Simulation summary

O in place of N at the interface of Pd(001) on GaN(0001) (1.42×10¹⁴ per cm²) was studied in r²SCAN (remark: a lone dopant may differ; an idealized interface; this method failed its lab check on Si and Ge), where its E_rel (N site, GaN interior, main interface site = 0) equals 1.65 eV, its ΔE (replacing N in GaN atomic layer 6, with respect to the main interface site) equals 1.10 eV, its energy of the N-site substitutional defect in the fourth atomic layer on the GaN side, relative to the primary interface site equals 0.68 eV and its solute energy relative to the main interface site (substituted for N, second atomic layer on the GaN side) equals 0.00 eV.